Calculated properties

PBEsol on rescaled r2SCAN geometries (VASP) run on GaSb (space group F-43m), interstitial He at the (110) antiphase boundary, charge state 0 (remark: not checked against measurements) finished: minimum segregation energy over the fault sites (E_seg < 0 when bound) = 0.031 eV, E_seg at the most stable site near the fault, negative for binding = -0.004 eV
PBEsol on r2SCAN geometries run on AlN (space group P63mc), C_Al at the (10-10) IDB* inversion domain boundary, charge state +1 (remark: not checked against measurements) finished: E_seg at the site nearest the fault plane, negative for binding = -0.152 eV, E_seg at the most stable site near the fault, negative for binding = -0.189 eV
r2SCAN run on W (space group Im-3m), Al_W at the (112) CTB (remark: not checked against measurements) finished: E_seg at the site nearest the fault plane, negative for binding = 0.076 eV, E_seg at the most stable site near the fault, negative for binding = -0.174 eV
RPBE on r2SCAN geometries run on Pt (space group Fm-3m), interstitial B at the intrinsic stacking fault on (111) (remark: not checked against measurements) finished: minimum segregation energy over the fault sites (E_seg < 0 when bound) = -0.223 eV
PBEsol on r2SCAN geometries run on Ru (space group P63/mmc), Mg substituting for Ru at the I1 intrinsic stacking fault on (0001) (remark: not checked against measurements; the reference site may not be converged) finished: E_seg at the site nearest the fault plane, negative for binding = -0.349 eV
RPBE on r2SCAN geometries run on Al3Sc (space group Pm-3m), Sc-site Ti at the (111) superlattice intrinsic stacking fault, R = 1/3[-1-12] (remark: not checked against measurements; the reference site may not be converged) finished: E_seg at the site nearest the fault plane, negative for binding = 0.039 eV, E_seg at the most stable site near the fault, negative for binding = -0.008 eV
r2SCAN+rVV10 on rescaled rev-vdW-DF2 geometries run on Al in place of one Ti atom 0.2 Å below the Si/Ti-terminated Ti5Si3(0001) surface (remark: the same calculation in rev-vdW-DF2 missed its lab check on pure metals; the slab may have a lower magnetic state; reference state: run without spin, though it may be magnetic) finished: ΔE_seg (this site minus the equivalent site at 5.1 Å depth) = -1.20 eV
PBEsol on r2SCAN geometries run on WSi2 (space group I4/mmm), Hf substituting for W at the (110) stacking fault, R = 1/4[1-11] (remark: not checked against measurements) finished: E_seg at the site nearest the fault plane, negative for binding = -0.232 eV
PBEsol on r2SCAN geometries run on Mo (space group Im-3m), Ru_Mo at the (112) CTB (remark: not checked against measurements) finished: E_seg at the site nearest the fault plane, negative for binding = -0.392 eV, E_seg at the most stable site near the fault, negative for binding = -0.438 eV
rev-vdW-DF2 run on O in place of one N atom 2.1 Å below the TiN(100) surface (remark: this method missed its lab check on pure metals; run without spin, though it may be magnetic; reference state: run without spin, though it may be magnetic) finished: ΔE_seg (this site minus the equivalent site at 4.3 Å depth) = 0.38 eV
HSE06 on r2SCAN geometries run on CdTe (space group F-43m), interstitial H at the coherent twin boundary on (111), a rotation twin, charge +1 (remark: not checked against measurements) finished: minimum segregation energy over sites in the planar fault, for the side of the polar fault on which the defect has the lower energy, negative if bound to the fault = -0.006 eV, dopant segregation energy at the most favorable site near the fault, taken from the side of the polar fault with the lower dopant energy, negative values meaning segregation is favored = -0.022 eV
PBEsol on r2SCAN geometries run on Nb (space group Im-3m), substitutional Ca on the Nb site at the maximum of the generalized stacking fault energy (GSFE) curve for 1/2[1-11] slip on the (110) plane (remark: not checked against measurements) finished: E_seg at the site nearest the fault plane, negative for binding = -0.551 eV
HSE06 on r2SCAN geometries (VASP) run on Ge (space group Fd-3m), C on Ge's site at the coherent twin boundary on (111), charge 0 (remark: not checked against measurements) finished: E_seg at the site nearest the fault plane, negative for binding = 0.033 eV, E_seg at the most stable site near the fault, negative for binding = -0.014 eV
HSE06 on r2SCAN geometries run on SiC (space group F-43m), bismuth at a substitutional silicon site at the extrinsic stacking fault on the (111) plane, charge state +1 (remark: not checked against measurements) finished: dopant segregation energy at the site closest to the fault plane, taken from the side of the polar fault with the lower dopant energy, negative values meaning segregation is favored = 0.209 eV, dopant segregation energy at the most favorable site near the fault, taken from the side of the polar fault with the lower dopant energy, negative values meaning segregation is favored = 0.060 eV
RPBE on rescaled rev-vdW-DF2 geometries run on aluminum replacing one titanium atom 4.2 Å below the silicon-terminated (021) face of C49-TiSi2, axes a < c < b (remark: the same calculation in rev-vdW-DF2 missed its lab check on pure metals; the real surface would probably be partly covered by its own adatoms; reference state: metastable, as a structure with a displaced host atom lies lower) finished: ΔE_seg (this site minus the equivalent site at 4.5 Å depth) = 0.05 eV
r2SCAN run on Ta (space group Im-3m), S_Ta at the (112) CTB, after in-plane rigid-body translation from the ideal configuration (remark: not checked against measurements; the reference site may not be converged; a lower structure may be missing) finished: E_seg at the site nearest the fault plane, negative for binding = -0.356 eV, E_seg at the most stable site near the fault, negative for binding = -0.436 eV
PBEsol on r2SCAN geometries run on Rh (space group Fm-3m), Mo on Rh's site at the top of the slip by 1/6[11-2] on (111) (remark: not checked against measurements) finished: E_seg at the site nearest the fault plane, negative for binding = 0.058 eV, E_seg at the most stable site near the fault, negative for binding = -0.127 eV
HSE06 on r2SCAN geometries run on ZnTe (space group F-43m), H interstitial at the (111) coherent twin boundary, twinned by rotation, not reflection, net charge +1 (remark: not checked against measurements) finished: minimum segregation energy over sites in the planar fault, for the side of the polar fault on which the defect has the lower energy, negative if bound to the fault = -0.017 eV
r2SCAN run on BN (space group F-43m), P substituting for N at an intrinsic stacking fault (ISF) on (111), charge state 0 (remark: not checked against measurements) finished: E_seg at the site nearest the fault plane, negative for binding = -0.160 eV, change in fault energy per 1% of sites, estimated for a dilute random solid solution = -0.5 mJ/m²
PBEsol on r2SCAN geometries run on Al (space group Fm-3m), Mn_Al at the (111) CTB (remark: not checked against measurements; the reference site may not be converged; this method finds another magnetic state) finished: E_seg at the site nearest the fault plane, negative for binding = 0.026 eV, E_seg at the most stable site near the fault, negative for binding = 0.020 eV
r2SCAN+rVV10 on rescaled rev-vdW-DF2 geometries run on Ru in place of one Si atom 2.7 Å below the Si-terminated IrSi(011) surface, axes b < a < c (remark: the same calculation in rev-vdW-DF2 missed its lab check on pure metals; a whole plane shifted sideways, so it may depend on the slab's size; reference state: a whole plane shifted sideways, so it may depend on the slab's size) finished: ΔE_seg (this site minus the equivalent site at 4.5 Å depth) = 0.36 eV
r2SCAN run on AlAs (space group F-43m), Mn substituting for Al at an intrinsic stacking fault (ISF) on (111), charge state -1 (remark: not checked against measurements) finished: dopant segregation energy at the site closest to the fault plane, taken from the side of the polar fault with the lower dopant energy, negative values meaning segregation is favored = 0.010 eV, dopant segregation energy at the most favorable site near the fault, taken from the side of the polar fault with the lower dopant energy, negative values meaning segregation is favored = -0.012 eV
BEEF-vdW on rescaled rev-vdW-DF2 geometries run on O substituting for one Si atom at a depth of 2.5 Å in Ni/Si-terminated NiSi(111), indexed with b < a < c, O off-site after relaxation (remark: the same calculation in rev-vdW-DF2 missed its lab check on pure metals; a whole plane shifted sideways, so it may depend on the slab's size; metastable, as the impurity lies over 1 eV lower away from the site; reference state: a whole plane shifted sideways, so it may depend on the slab's size) finished: ΔE_seg (this site minus the equivalent site at 4.9 Å depth) = -0.02 eV
r2SCAN run on ZrN (space group Fm-3m), Ge_Zr at the (111) CTB with a cation twin plane (remark: not checked against measurements; the reference site may not be converged) finished: E_seg at the site nearest the fault plane, negative for binding = -0.016 eV, E_seg at the most stable site near the fault, negative for binding = -0.105 eV, change in fault energy per 1% of sites, estimated for a dilute random solid solution = -3.1 mJ/m²